Calculated properties

formula; space group; system; method; remark; result
MgO; Fm-3m, no. 225; primary O recoil, bonded to 6 Mg, 184-atom cell at 0 K, kicked along [0.2 -0.44 1], 26° from pointing at a bonded neighbour, on a line that passes 0.8 Å from the Mg atom 4.6 Å ahead, one trajectory after a recoil of 42.8 eV; RPBE on r2SCAN geometries; not checked against measurements; total formation energy of the relaxed residual defects 9.80 eV
GaAs; F-43m; recoiling As atom, bonded to 4 Ga, 144-atom cell at 0 K, kicked about 3° off [110], 33° from pointing at a bonded neighbour, on a line that passes 0.2 Å from the As atom 4.0 Å ahead, one trajectory after a recoil of 27.1 eV; RPBE on r2SCAN geometries; not checked against measurements; total formation energy of the relaxed residual defects 7.09 eV
Si3N4; -; recoiling N atom, β-Si3N4 structure, off the threefold axes, bonded to 3 Si, 182-atom cell at 0 K, kicked along [-0.5 1 -0.5 -0.02], 62° from pointing at a bonded neighbour, on a line that passes 0.0 Å from the N atom 4.8 Å ahead; r2SCAN molecular dynamics; not checked against measurements; stored energy E_stored of the relaxed displacement damage from a primary knock-on atom of 29.7 eV 10.05 eV
O2Si; -; primary Si recoil, α-quartz structure, bonded to 4 O, 180-atom cell at 0 K, kicked along [-0.76 1 -0.24 0.7], 9° from pointing at a bonded neighbour, on a line that passes 0.2 Å from the O atom 1.6 Å ahead; r2SCAN molecular dynamics; not checked against measurements; stored energy E_stored of the relaxed displacement damage from a primary knock-on atom of 29.7 eV 8.96 eV
Ge; Fd-3m; recoiling Ge atom, bonded to 4 Ge, 144-atom cell at 0 K, kicked about 3° off [100], 52° from pointing at a bonded neighbour, on a line that passes 1.9 Å from the Ge atom 1.5 Å ahead; r2SCAN molecular dynamics; not checked against measurements; stored energy E_stored of the relaxed displacement damage from a primary knock-on atom of 17.2 eV 6.23 eV
AlN; P63mc, no. 186; primary N recoil, wurtzite structure, bonded to 4 Al, 192-atom cell at 0 K, kicked along [-0.37 1 -0.63 0.32], 20° from pointing at a bonded neighbour, on a line that passes 0.7 Å from the Al atom 1.8 Å ahead, one trajectory after a recoil of 39.1 eV; PBEsol on r2SCAN geometries; not checked against measurements; total formation energy of the relaxed residual defects 8.65 eV
ordered Si0.5Ge0.5; F-43m, no. 216; primary Si recoil, bonded to 4 Ge, 144-atom cell at 0 K, kicked about 3° off [-1-1-1], 68° from pointing at a bonded neighbour, on a line that passes 2.1 Å from the Ge atom 4.1 Å ahead, one trajectory after a recoil of 9.95 eV; RPBE on r2SCAN geometries; not checked against measurements; total formation energy of the relaxed residual defects 5.64 eV
Al2O3; -; primary Al recoil, corundum structure, bonded to 6 O, 190-atom cell at 0 K, kicked about 3° off the line of one of its bonds, towards that neighbour, 3° from pointing at a bonded neighbour, 115° from the c axis, on a line that passes 0.1 Å from the O atom 1.9 Å ahead; r2SCAN molecular dynamics; not checked against measurements; "stored energy E_stored of the relaxed displacement damage from a primary knock-on atom of 39.1 eV 11.47 eV; stored energy E_stored of the relaxed displacement damage from a primary knock-on atom of 42.8 eV 11.45 eV"
CSi; P63mc, no. 186; primary Si recoil, 4H polytype, on one of the polytype's inequivalent sites, bonded to 4 C, 192-atom cell at 0 K, kicked about 3° off the line of one of its bonds, away from that neighbour, 69° from pointing at a bonded neighbour, 69° from the c axis, on a line that passes 1.6 Å from the C atom 3.2 Å ahead, one trajectory after a recoil of 24.8 eV; RPBE on r2SCAN geometries; not checked against measurements; total formation energy of the relaxed residual defects 13.93 eV
HfO2; -; primary Hf recoil, monoclinic baddeleyite structure, axes a < b < c, β = 99°, bonded to 7 O, 192-atom cell at 0 K, kicked about 3° off [100], 33° from pointing at a bonded neighbour, on a line that passes 1.1 Å from the O atom 1.7 Å ahead, one trajectory after a recoil of 14.3 eV; HSE06 on r2SCAN geometries; not checked against measurements; total formation energy of the relaxed residual defects 2.86 eV